{"formula": "H-transfer step from adsorbed CH3C(O)2CHC(CH3)O to the Ru(10-15) surface, CH3C(O)2CHC(CH3)O* → CH3C(O)2CHC(CH2)O* + H*", "xc": "harmonic transition-state theory on rev-vdW-DF2", "remark": "this method missed its lab check on barriers", "log10 of the forward rate constant in s⁻¹ (200 °C)": 11.5, "log10 of the forward rate constant in s⁻¹ (300 °C)": 11.7, "log10 of the forward rate constant in s⁻¹ (400 °C)": 11.8, "log10 of the backward rate constant in s⁻¹ (300 °C, per site at unit coverages)": 5.2}
{"formula": "carbon-depositing step COH* → OH* + C* on mixed aluminum/nickel-terminated NiAl(110)", "xc": "harmonic transition-state theory on optB88-vdW//rev-vdW-DF2", "remark": "the same calculation in rev-vdW-DF2 missed its lab check on barriers", "log10 of the forward rate constant in s⁻¹ (200 °C)": 10.0, "log10 of the forward rate constant in s⁻¹ (300 °C)": 10.4, "log10 of the forward rate constant in s⁻¹ (400 °C)": 10.7, "log10 of the backward rate constant in s⁻¹ (300 °C, per site at unit coverages)": 1.2}
{"formula": "the reaction MoCl4* → MoCl3* + Cl* on Si-terminated Mo3Si(110)", "xc": "harmonic transition-state theory on rev-vdW-DF2", "remark": "this method missed its lab check on barriers; it probably has a faster way to split", "log10 of the forward rate constant in s⁻¹ (200 °C)": 11.7, "log10 of the forward rate constant in s⁻¹ (300 °C)": 11.9, "log10 of the forward rate constant in s⁻¹ (400 °C)": 12.1, "log10 of the backward rate constant in s⁻¹ (300 °C, per site at unit coverages)": 7.2, "log10 of the reaction probability per collision from the gas (300 °C)": 0.0}
{"formula": "dissociation of adsorbed SiH3N(CH3)2 into adsorbed N(CH3)2 and SiH3 on the Si-terminated (112) surface of tetragonal WSi2", "xc": "harmonic transition-state theory on RPBE//rev-vdW-DF2", "log10 of the forward rate constant in s⁻¹ (200 °C)": 6.1, "log10 of the forward rate constant in s⁻¹ (300 °C)": 7.2, "log10 of the forward rate constant in s⁻¹ (400 °C)": 8.0, "log10 of the backward rate constant in s⁻¹ (300 °C, per site at unit coverages)": -3.9, "log10 of the reaction probability per collision from the gas (300 °C)": -9.5}
{"formula": "C2H2_ad → 2 CH_ad on Ni/Si-terminated NiSi(111)", "xc": "harmonic transition-state theory on RPBE//rev-vdW-DF2", "log10 of the forward rate constant in s⁻¹ (200 °C)": -5.0, "log10 of the forward rate constant in s⁻¹ (300 °C)": -1.9, "log10 of the forward rate constant in s⁻¹ (400 °C)": 0.4, "log10 of the backward rate constant in s⁻¹ (300 °C, per site at unit coverages)": 0.0, "log10 of the reaction probability per collision from the gas (300 °C)": -0.4}
{"formula": "splitting of chemisorbed SiHCl into adsorbed SiH and a chlorine adatom on Si-terminated CoSi2(111)", "xc": "harmonic transition-state theory on rev-vdW-DF2", "remark": "this method missed its lab check on barriers; the barrier may be too low, as DFT didn't follow the whole path", "log10 of the forward rate constant in s⁻¹ (200 °C)": 4.5, "log10 of the forward rate constant in s⁻¹ (300 °C)": 5.9, "log10 of the forward rate constant in s⁻¹ (400 °C)": 6.9, "log10 of the backward rate constant in s⁻¹ (300 °C, per site at unit coverages)": 7.0}
{"formula": "reaction acac* → CH3C(CH)O* + CH3CO* on Ir(111)", "case": "acac: acetylacetonate", "xc": "harmonic transition-state theory on RPBE//rev-vdW-DF2", "log10 of the forward rate constant in s⁻¹ (200 °C)": 9.5, "log10 of the forward rate constant in s⁻¹ (300 °C)": 10.1, "log10 of the forward rate constant in s⁻¹ (400 °C)": 10.5, "log10 of the backward rate constant in s⁻¹ (300 °C, per site at unit coverages)": 0.3}
{"formula": "the reaction Mo(CH3)F4* + H* → MoF4* + CH4* on Mo(110)", "xc": "harmonic transition-state theory on rev-vdW-DF2", "remark": "this method missed its lab check on barriers; only an estimate, as no saddle converged", "log10 of the forward rate constant in s⁻¹ (200 °C, per site at unit coverages)": 0.6, "log10 of the forward rate constant in s⁻¹ (300 °C, per site at unit coverages)": 2.8, "log10 of the forward rate constant in s⁻¹ (400 °C, per site at unit coverages)": 4.4, "log10 of the backward rate constant in s⁻¹ (300 °C, per site at unit coverages)": -0.4}
{"formula": "the reaction cyclo[CH(O)CHCHCHCHCH]* → CHCHCHCHCHCHO* on Rh(111)", "xc": "harmonic transition-state theory on rev-vdW-DF2", "remark": "this method missed its lab check on barriers", "log10 of the forward rate constant in s⁻¹ (200 °C)": 4.6, "log10 of the forward rate constant in s⁻¹ (300 °C)": 6.2, "log10 of the forward rate constant in s⁻¹ (400 °C)": 7.3, "log10 of the backward rate constant in s⁻¹ (300 °C)": 4.7}
{"formula": "I-transfer step from adsorbed WOI to the W(110) surface, WOI* → WO* + I*", "xc": "harmonic transition-state theory on optB88-vdW//rev-vdW-DF2", "remark": "the same calculation in rev-vdW-DF2 missed its lab check on barriers", "log10 of the forward rate constant in s⁻¹ (200 °C)": 9.2, "log10 of the forward rate constant in s⁻¹ (300 °C)": 9.8, "log10 of the forward rate constant in s⁻¹ (400 °C)": 10.2, "log10 of the backward rate constant in s⁻¹ (300 °C, per site at unit coverages)": 12.9}
{"formula": "reaction Ni(iPr-dad)* → Ni(CH3CH(CH3)NCHCNCH(CH3)CH3)* + H* on Si-terminated NiSi2(111)", "case": "iPr-dad: 1,4-diisopropyl-1,4-diazabutadiene", "xc": "harmonic transition-state theory on rev-vdW-DF2", "remark": "this method missed its lab check on barriers", "log10 of the forward rate constant in s⁻¹ (200 °C)": 3.7, "log10 of the forward rate constant in s⁻¹ (300 °C)": 5.5, "log10 of the forward rate constant in s⁻¹ (400 °C)": 6.7, "log10 of the backward rate constant in s⁻¹ (300 °C, per site at unit coverages)": 7.5}
{"formula": "reaction TaCp2* → Ta(cyclo[CCHCHCHCH])(Cp)* + H* on Si-terminated TaSi2(10-12)", "xc": "harmonic transition-state theory on rev-vdW-DF2", "remark": "this method missed its lab check on barriers; the surface itself rearranges", "log10 of the forward rate constant in s⁻¹ (200 °C)": 9.8, "log10 of the forward rate constant in s⁻¹ (300 °C)": 10.3, "log10 of the forward rate constant in s⁻¹ (400 °C)": 10.6, "log10 of the backward rate constant in s⁻¹ (300 °C, per site at unit coverages)": 1.4}
{"formula": "surface reaction PF2(a) → PF(a) + F(a) on the Si termination of hexagonal MoSi2(10-11)", "xc": "harmonic transition-state theory on rev-vdW-DF2", "remark": "this method missed its lab check on barriers; the surface itself rearranges", "log10 of the forward rate constant in s⁻¹ (200 °C)": 6.1, "log10 of the forward rate constant in s⁻¹ (300 °C)": 7.3, "log10 of the forward rate constant in s⁻¹ (400 °C)": 8.1, "log10 of the backward rate constant in s⁻¹ (300 °C, per site at unit coverages)": 3.5}
{"formula": "the reaction AlHI* → AlI* + H* on Al/Ir-terminated IrAl(110)", "xc": "harmonic transition-state theory on RPBE//rev-vdW-DF2", "remark": "a bond is so stretched that an adsorbate may be little more than its pieces", "log10 of the forward rate constant in s⁻¹ (200 °C)": 12.1, "log10 of the forward rate constant in s⁻¹ (300 °C)": 12.3, "log10 of the forward rate constant in s⁻¹ (400 °C)": 12.4}
{"formula": "CH3CH2CH2C* dissociation to CH3CH2CHC* + H* over Si-terminated TiSi(210) (lattice constants b < c < a)", "xc": "harmonic transition-state theory on rev-vdW-DF2", "remark": "this method missed its lab check on barriers", "log10 of the forward rate constant in s⁻¹ (200 °C)": 8.3, "log10 of the forward rate constant in s⁻¹ (300 °C)": 9.2, "log10 of the forward rate constant in s⁻¹ (400 °C)": 9.9, "log10 of the backward rate constant in s⁻¹ (300 °C, per site at unit coverages)": 10.2}
{"formula": "the reaction N(CH3)2* + O* → CH3NCH2* + OH* on Cu(111)", "xc": "harmonic transition-state theory on rev-vdW-DF2", "remark": "this method missed its lab check on barriers", "log10 of the forward rate constant in s⁻¹ (200 °C, per site at unit coverages)": 6.5, "log10 of the forward rate constant in s⁻¹ (300 °C, per site at unit coverages)": 7.7, "log10 of the forward rate constant in s⁻¹ (400 °C, per site at unit coverages)": 8.6, "log10 of the backward rate constant in s⁻¹ (300 °C, per site at unit coverages)": 2.9}
{"formula": "the reaction SiH2I* → SiHI* + H* on Si-terminated Mo5Si3(110)", "xc": "harmonic transition-state theory on RPBE//rev-vdW-DF2", "log10 of the forward rate constant in s⁻¹ (200 °C)": 5.8, "log10 of the forward rate constant in s⁻¹ (300 °C)": 7.1, "log10 of the forward rate constant in s⁻¹ (400 °C)": 8.1, "log10 of the backward rate constant in s⁻¹ (300 °C, per site at unit coverages)": 6.0}
{"formula": "the reaction Al(C2H5)2* + RhCl(CO)2* → Al(C2H5)2Cl* + Rh(CO)2* on Al/Rh-terminated RhAl(110)", "xc": "harmonic transition-state theory on optB88-vdW//rev-vdW-DF2", "remark": "the same calculation in rev-vdW-DF2 missed its lab check on barriers", "log10 of the forward rate constant in s⁻¹ (200 °C, per site at unit coverages)": 13.0, "log10 of the forward rate constant in s⁻¹ (300 °C, per site at unit coverages)": 13.1, "log10 of the forward rate constant in s⁻¹ (400 °C, per site at unit coverages)": 13.1, "log10 of the backward rate constant in s⁻¹ (300 °C, per site at unit coverages)": 5.6}
{"formula": "surface reaction MoON(ads) → MoN(ads) + O(ads) on the Mo/N-terminated (001) plane of β-Mo2N", "xc": "harmonic transition-state theory on optB88-vdW//rev-vdW-DF2", "remark": "the same calculation in rev-vdW-DF2 missed its lab check on barriers", "log10 of the forward rate constant in s⁻¹ (200 °C)": 0.2, "log10 of the forward rate constant in s⁻¹ (300 °C)": 2.5, "log10 of the forward rate constant in s⁻¹ (400 °C)": 4.0, "log10 of the backward rate constant in s⁻¹ (300 °C, per site at unit coverages)": 9.3}
{"formula": "SiF3CH3(a) → SiF2CH3(a) + F(a) step on the C49-TiSi2(021) slab terminated by Si (bulk cell with a < c < b)", "xc": "harmonic transition-state theory on optB88-vdW//rev-vdW-DF2", "remark": "the same calculation in rev-vdW-DF2 missed its lab check on barriers; DFT didn't follow the whole path", "log10 of the forward rate constant in s⁻¹ (200 °C)": 4.8, "log10 of the forward rate constant in s⁻¹ (300 °C)": 6.0, "log10 of the forward rate constant in s⁻¹ (400 °C)": 6.8, "log10 of the backward rate constant in s⁻¹ (300 °C, per site at unit coverages)": 4.5, "log10 of the reaction probability per collision from the gas (300 °C)": -6.6}
{"formula": "SiHI2(ads) → SiHI(ads) + I(ads) on Si-terminated PtSi(011) (axes b < a < c)", "xc": "harmonic transition-state theory on RPBE//rev-vdW-DF2", "remark": "the saddle has no imaginary mode on a rigid slab", "log10 of the forward rate constant in s⁻¹ (200 °C)": 6.5, "log10 of the forward rate constant in s⁻¹ (300 °C)": 7.5, "log10 of the forward rate constant in s⁻¹ (400 °C)": 8.2, "log10 of the backward rate constant in s⁻¹ (300 °C, per site at unit coverages)": 5.5}
{"formula": "the reaction SiI* → I* + Si* on Ru/Si-terminated CsCl-type RuSi(110)", "xc": "harmonic transition-state theory on rev-vdW-DF2", "remark": "this method missed its lab check on barriers", "log10 of the forward rate constant in s⁻¹ (200 °C)": 9.3, "log10 of the forward rate constant in s⁻¹ (300 °C)": 9.8, "log10 of the forward rate constant in s⁻¹ (400 °C)": 10.2, "log10 of the backward rate constant in s⁻¹ (300 °C, per site at unit coverages)": 8.7}
{"formula": "the reaction CH2CO* → CH2C* + O* on Si-terminated IrSi(011) (axes b < a < c)", "xc": "harmonic transition-state theory on r²SCAN+rVV10//rev-vdW-DF2", "remark": "the same calculation in rev-vdW-DF2 missed its lab check on barriers", "log10 of the forward rate constant in s⁻¹ (200 °C)": -3.0, "log10 of the forward rate constant in s⁻¹ (300 °C)": -0.2, "log10 of the forward rate constant in s⁻¹ (400 °C)": 1.9, "log10 of the backward rate constant in s⁻¹ (300 °C, per site at unit coverages)": 8.5, "log10 of the reaction probability per collision from the gas (300 °C)": 0.0}
{"formula": "surface reaction N2* → 2 N* over the Al-terminated (110) plane of Al3Ta", "xc": "harmonic transition-state theory on RPBE//rev-vdW-DF2", "remark": "the reactant is unbound in this method, so this means little", "log10 of the forward rate constant in s⁻¹ (200 °C)": 11.2, "log10 of the forward rate constant in s⁻¹ (300 °C)": 11.5, "log10 of the forward rate constant in s⁻¹ (400 °C)": 11.8}